DFT results

* MoNbO4 in I-4m2, neutral Nb antisite on the Mo site, 30-atom supercell: DFT (PBEsol) near-Fermi-level density of states (DOS, window half-width ≈ 0.4 eV) 0.222 states/eV per atom
* Hf3SrN4 in P63/mmc: r2SCAN+rVV10 near-Fermi-level density of states (DOS, window half-width ≈ 0.4 eV) 0.239 states/eV per atom
* LaPdZn11 in P-1: DFT (PBEsol) near-Fermi-level density of states (DOS, window half-width ≈ 0.4 eV) 0.334 states/eV per atom
* W5Ta4 in I4/mmm: vdW-DF3-opt2 near-Fermi-level density of states (DOS, window half-width ≈ 0.4 eV) 0.656 states/eV per atom
* NiAs-type scandium monotelluride in P63/mmc: DFT (PBEsol) near-Fermi-level density of states (DOS, window half-width ≈ 0.4 eV) 0.779 states/eV per atom
* HfPd9Sn2 in P4/mmm: DFT-LDA near-Fermi-level density of states (DOS, window half-width ≈ 0.4 eV) 0.270 states/eV per atom
* V5Ba5O14 in P-3m1, Mo-for-vanadium substitution (site 2 of 3), 1 in every 5 substituted: r2SCAN meta-GGA near-Fermi-level density of states (DOS, window half-width ≈ 0.4 eV) 0.306 states/eV per atom, spin polarization P close to the Fermi level 91.38 %, total spin magnetic moment of the cell 6 Bohr magnetons, maximum spin magnetic moment on a single atom 1.813 Bohr magnetons
* Zr2TiTe6, sheet: r2SCAN+SOC (remark: doubtful) near-Fermi-level density of states (DOS, window half-width ≈ 0.4 eV) 0.314 states/eV per atom
* Co8RhS8 in I4/mmm, N-for-S substitution (5-fold site), 1 in every 16 substituted: HSE06 hybrid DFT (remark: doubtful: this method may have relaxed the cell to another structure than the given one) near-Fermi-level density of states (DOS, window half-width ≈ 0.4 eV) 0.263 states/eV per atom
* In4N3P in P3m1, Ga-for-In substitution (site 2 of 4), 1 in every 16 substituted: r2SCAN meta-GGA near-Fermi-level density of states (DOS, window half-width ≈ 0.4 eV) 0.076 states/eV per atom
* Mn3NbTi2 in P4/mmm: PBEsol+SOC near-Fermi-level density of states (DOS, window half-width ≈ 0.4 eV) 1.009 states/eV per atom
* TlAuSb in Pna21, neutral Tl monovacancy (site 2 of 2), 24-atom supercell: N12 near-Fermi-level density of states (DOS, window half-width ≈ 0.4 eV) 0.341 states/eV per atom
* RhMoZr2 in P4/mmm, neutral Mo monovacancy, 32-atom supercell: r2SCAN+D3(BJ)-ATM+SOC near-Fermi-level density of states (DOS, window half-width ≈ 0.4 eV) 0.859 states/eV per atom
* Lu5Ge3C in P63/mcm, neutral Ge antisite on the C site, 36-atom supercell: r2SCAN meta-GGA near-Fermi-level density of states (DOS, window half-width ≈ 0.4 eV) 0.395 states/eV per atom
* SrTa3O6 in R3m, Ba substituting for Sr, 1 in 5: r2SCAN meta-GGA near-Fermi-level density of states (DOS, window half-width ≈ 0.4 eV) 0.367 states/eV per atom
* SrCa2Zn9 in C2/m: HISS near-Fermi-level density of states (DOS, window half-width ≈ 0.4 eV) 0.334 states/eV per atom
* ordered Si0.5Ge0.125Sn0.375 in Pmm2, neutral Si antisite on the Sn site (next to 1 Ge, 2 Si and 1 Sn), 32-atom supercell: optB88-vdW near-Fermi-level density of states (DOS, window half-width ≈ 0.4 eV) 0.070 states/eV per atom
* Cu2Zr2GeSiAs2 in P-4m2, neutral Zr monovacancy, 32-atom supercell: SOGGA11 near-Fermi-level density of states (DOS, window half-width ≈ 0.4 eV) 0.298 states/eV per atom
* SnTa3 in P4/mmm, As-for-Sn substitution, 1 in every 8 substituted: HSE06 hybrid DFT near-Fermi-level density of states (DOS, window half-width ≈ 0.4 eV) 0.543 states/eV per atom
* Nb4Zr3N7 in Cm: HISS near-Fermi-level density of states (DOS, window half-width ≈ 0.4 eV) 0.195 states/eV per atom
* Hf2Ge in P-62m, neutral Hf vacancy (11-fold site), 27-atom cell: optPBE-vdW near-Fermi-level density of states (DOS, window half-width ≈ 0.4 eV) 0.695 states/eV per atom
* Zn2NiRh in P4/mmm, neutral Zn monovacancy, 32-atom supercell: r2SCAN meta-GGA near-Fermi-level density of states (DOS, window half-width ≈ 0.4 eV) 0.576 states/eV per atom
* Bi4InSe7 in P-3m1: r2SCAN+SOC (remark: doubtful: the average over energy may be far from the value at the Fermi level itself, and can even change the other way) near-Fermi-level density of states (DOS, window half-width ≈ 0.4 eV) 0.285 states/eV per atom
* Al3RhIr2 in P4/mmm: r2SCAN meta-GGA near-Fermi-level density of states (DOS, window half-width ≈ 0.4 eV) 0.274 states/eV per atom
* NbTa4CN4 in P3m1, Mo-for-Nb substitution, 1 in every 4 substituted: DFT-LDA near-Fermi-level density of states (DOS, window half-width ≈ 0.4 eV) 0.291 states/eV per atom
* Rh6CaAs4 in P-6m2, Sn-for-As substitution (9-fold site), 1 in every 12 substituted: HSE06 hybrid DFT near-Fermi-level density of states (DOS, window half-width ≈ 0.4 eV) 0.353 states/eV per atom
* Ba2Ga3Sn in Pmm2, neutral Sn-on-Ga antisite (next to 2 Ga and 1 Sn), 24-atom cell: HSE06 hybrid DFT near-Fermi-level density of states (DOS, window half-width ≈ 0.4 eV) 0.347 states/eV per atom
* HfTa3C4 in Cmmm: r2SCAN meta-GGA near-Fermi-level density of states (DOS, window half-width ≈ 0.4 eV) 0.276 states/eV per atom
* SrLaRu2Si2 in P4mm: SG4 near-Fermi-level density of states (DOS, window half-width ≈ 0.4 eV) 0.638 states/eV per atom
* In3Au8La3 in C2/m: DFT (PBEsol) near-Fermi-level density of states (DOS, window half-width ≈ 0.4 eV) 0.522 states/eV per atom
* Hf2Mo2C3 in P-1, neutral C vacancy (next to 4 Hf and 2 Mo), 35-atom cell: HSEsol near-Fermi-level density of states (DOS, window half-width ≈ 0.4 eV) 0.321 states/eV per atom
* 1T-PtSe2 in P-3m1, Ge substituting for Pt, 1 in 9: rVV10 near-Fermi-level density of states (DOS, window half-width ≈ 0.4 eV) 0.262 states/eV per atom